Calculated properties

* short-circuited TiN(111)/Hf0.5Zr0.5O2(001)/TiN(111) capacitor with a polar Pca2_1 film and Ti-terminated electrodes, 8 cation planes thick, ordered alloy, rock-salt TiN strained to fit the film, abrupt single-domain model, polarization counted from cubic fluorite, with Sc in place of all the outermost cations and 1/2 O removed for each outermost cation at its top interface, polarized away from the top interface: RPBE on r²SCAN+rVV10 geometries (remark: not checked against measurements; the film became distorted at an interface; the reference film became distorted at an interface) shift of the top interface's electron barrier from the stoichiometric interface's 1.00 eV